DFT results

Formula & Space group & Case & Method & Remark & Result & experiment \\
\hline
SiMe3(NMe2) adsorbed on bare Ge(100), with buckled dimers (p(2×2)) & - & coverage 0.78 per nm², intact & RPBE-D3//r2SCAN+rVV10 & the same calculation in r2SCAN+rVV10 missed its lab check & E$_{ads}$ (negative for stable adsorption) -1.02 eV & - \\
amorphous InGaZnO$_{4}$ with a low mass density of 5.53 g cm⁻³ & - & O atom (neighbours Ga at 1.83 Å (which has 4 O), In at 2.13 Å (5 O), In at 2.13 Å (5 O)), quenched sample no. 4, free of defects & r2SCAN ΔSCF & not checked against measurements; a learned potential made the glass & ΔBE(O 1s) relative to the O mean in the defect-free film -0.36 eV & - \\
zinc-blende AlAs & - & germanium at the arsenic position (Ge$_{\mathrm{As}}$) & HSE06 & - & nearest-neighbour distance d$_{NN}$ of Ge (neighbour: Al), charge +1 2.48 Å; Ge off-site displacement, q = +1 0.09 Å; nearest-neighbour distance d$_{NN}$ of Ge (neighbour: Al), charge 0 2.44 Å; Ge off-site displacement, q = 0 0.08 Å & - \\
Pd$_{2}$Al$_{3}$ intermetallic & P$\bar{3}$m1 & V_Pd-V_Al divacancy & r²SCAN & not checked against measurements; a lower path may exist & activation volume of migration in the basal plane -7.3 Å3; unstable-mode frequency (magnitude) at the saddle point for a jump in the ab plane 2.5 THz & - \\
D88 Zr$_{5}$Si$_{3}$ & - & - & optB88-vdW//rev-vdW-DF2 & - & ΔE$_{f}$ -0.77 eV per atom & formation enthalpy = -614.2 kJ/mol, or -0.7957 eV/atom (hexagonal) \\
hydroxylated monoclinic-phase HfO$_{2}$ ($\bar{1}$11), OH site density 2.3 per nm² terminal plus 2.3 per nm² bridging & - & reaction O-H* + SiMe3Cl → O-SiMe3* + HCl (first ligand exchange), periodic surface cell, 1.31 nm² & HSE06-D3(BJ)//r2SCAN+rVV10 & not checked against measurements & E$_{ads}$ before reaction (negative = bound) -0.95 eV; reaction energy after desorption of the gaseous product, relative to the separated reactants -0.50 eV; reaction energy excluding product desorption (separated reactants to adsorbed products) -1.10 eV; energy required to desorb the gaseous product 0.60 eV & - \\
the reaction SiCl4* → SiCl3* + Cl* on Si-terminated tetragonal MoSi2(112) precovered with 7.3 N per nm² & - & 1.24 nm² cell & rev-vdW-DF2 & the layer has a lower arrangement that the search missed; the surface itself rearranges; may include a further rebuilding of the surface & length of the breaking Cl-Si bond in the transition state 2.16 Å; ν‡ (magnitude of the imaginary frequency, fixed slab) 89 cm⁻¹; net Bader charge of the adsorbate at the transition state -0.24 e; ZPE(TS) − ZPE(reactant state) -0.02 eV & - \\
one In atom filling a single Si vacancy 2.5 Å beneath the Ni/Si-terminated (111) facet of NiSi & - & c > a > b cell setting & rev-vdW-DF2 & - & z(In) − z(top atoms of clean surface) -2.28 Å; off-center displacement of In 0.22 Å; nearest-neighbor In–Ni distance 2.49 Å; nearest-neighbor In–Si distance 2.80 Å; net Bader charge of In 0.52 e; max. host atom displacement 0.47 Å & - \\
the gas-phase dissociation SiH3(NHtBu)⁺ → SiH3⁺ + NHtBu & - & - & ωB97M-V//ωB97X-D3(BJ) & not checked against measurements & reaction energy for dissociation at 0 K 3.79 eV & - \\
SrF$_{2}$(111) slab & - & top Sr atom (originally bonded to 7 F) carrying 1 acac (the surface has 1 F fewer), 1.29 nm^2 surface supercell & r2SCAN+rVV10 & - & Bader charge of the Sr atom 1.73 e; overall QTAIM (Bader) charge of the ligands -0.86 e; outward atomic displacement of Sr 0.09 Å; shortest Sr–surface bond length 2.43 Å; number of bonds still linking the Sr atom to the surface 6 & - \\
hcp Ru (10$\bar{1}$1)[1$\bar{2}$10] symmetric tilt grain boundary containing C & - & solute coverage of one atom per 0.66 nm² & PBEsol & the same calculation in r2SCAN missed its lab check & segregation energy at the most stable site, relative to an interstitial site in bulk Ru (negative = favorable segregation) -0.45 eV & - \\
IrAl & Pm-3m & Ir vacancy & r²SCAN & not checked against measurements & ΔV$_{m}$ 4.0 Å3; Vineyard attempt frequency 28 THz; absolute value of the saddle-point imaginary phonon frequency 2.6 THz & - \\
BN* dissociation to B* and N* on the Si-terminated TaSi$_{2}$(10$\bar{1}$2) surface & - & - & harmonic transition-state theory on rev-vdW-DF2 & this method missed its lab check on barriers & log10 k$_{fwd}$ (s⁻¹) at 200 °C 3.9; log10 k$_{fwd}$ (s⁻¹) at 300 °C 5.5; log10 k$_{fwd}$ (s⁻¹) at 400 °C 6.6 & - \\
near-surface O out-diffusion in Rh(111) & - & adsorbed oxygen at 10.6 atoms per nm² (6 per cell), only the most loosely bound atom below the surface, moving from its most favorable site between 2.15 and 4.3 Å deep to the most favorable one at most 2.15 Å deep & r2SCAN+rVV10 + harmonic transition-state theory on rescaled rev-vdW-DF2 geometries and vibrations & not checked against measurements; the slab may have a lower magnetic state & log₁₀ k (T = 200 °C, k in s⁻¹) -3.6; log₁₀ k (T = 300 °C, k in s⁻¹) -0.7; log₁₀ k (T = 400 °C, k in s⁻¹) 1.3 & - \\
a-In-Ga-O (cation ratio In:Ga = 1:1) & - & O atom (bonded to 2 In and 1 Ga; 2.86 Å from the defect) at an O vacancy holding two H (charge 0; as two H on metals; the missing O was bonded to 1 In and 2 Ga; nearest metals Ga at 1.9 Å, Ga at 2.0 Å, In at 2.2 Å, In at 3.2 Å and Ga at 3.2 Å) & r²SCAN & such values missed their lab check; a learned potential made the glass & nuclear quadrupole coupling constant C_Q of ¹⁷O 5.16 MHz; EFG asymmetry parameter η 0.29 & - \\
Cl-terminated Si(001)-(2×1) under +1.5% in-plane strain & - & reaction SiH4(g) + Cl* → H* + SiH3Cl(g) (exchange with a surface group; the two bonds swap partners) at a surface Si atom, periodic surface cell, 2.44 nm² & rev-vdW-DF2//r2SCAN+rVV10 & not checked against measurements & activation energy with respect to the adsorbed reactant 1.44 eV; ΔE‡ measured from the infinitely separated reactants 1.31 eV; E$_{a}$,rev (from adsorbed products) 1.29 eV; ΔE‡_overall, largest rise from any state to a subsequent one, desorption step included 1.44 eV & - \\